DFT results

Formula; Symmetry; Functional; Electronic band gap at the r2SCAN+SOC level [eV]
monoclinic Ca1 I1 La1 O2; P21/m, No. 11; r²SCAN + spin-orbit coupling; 4.30
Cs2HfSe3; Cmcm; r²SCAN + spin-orbit coupling; 1.89
NaSrBiO3; P21/m; r²SCAN + spin-orbit coupling; 2.41
monoclinic chromyl fluoride (CrO2F2); P21/c, No. 14; r²SCAN + spin-orbit coupling; 2.87
orthorhombic Au1 O1 S1 Y1; P2221, No. 17; r²SCAN + spin-orbit coupling; 2.27
rhombohedral K1 La1 Te2; R-3m, No. 166; r²SCAN + spin-orbit coupling; 1.70
monoclinic B1 Ba1 Bi1 Se4; C2/m, No. 12; r²SCAN + spin-orbit coupling; 1.32
Rb2SrCeO4; P2/m; r²SCAN + spin-orbit coupling; 2.34